At the r²SCAN level, an In atom (bonded to 6 O; 3.55 Å from the defect) at an O vacancy (charge +2; the missing O was bonded to 1 Ga and 3 Zn; nearest metals Zn at 2.2 Å, Ga at 2.2 Å, Zn at 2.2 Å, Zn at 2.6 Å and Ga at 3.2 Å) in amorphous In-Ga-Zn oxide (In:Ga:Zn = 2:1:3) (remark: not checked against measurements; a learned potential made the glass; includes a lasting rearrangement of the glass; without the cell's charged background, about 0.2 eV higher per unit of positive charge; with the core hole its sign may differ) shows an initial-state In 1s binding-energy shift (relative to its element's mean in the defect-free film) of -0.01 eV and an initial-state In 1s binding-energy shift (relative to the same atom without the defect) of 0.27 eV.